Al2Mo3Ti3C4 in P3m1, No. 156, at 7.5 GPa | r2SCAN | dilatation ΔV/V: -3.365 %
In2SSe2 in P3m1, No. 156, at 6 GPa | PBE+D3(BJ) | dilatation ΔV/V: -10.89 %
AlGaNSb in R3m, No. 160, at 2 GPa | PBE+D3(BJ) | dilatation ΔV/V: -2.925 %
ZnGe4S5 in I4/mmm, No. 139, at 4 GPa | PBEsol | dilatation ΔV/V: -5.232 %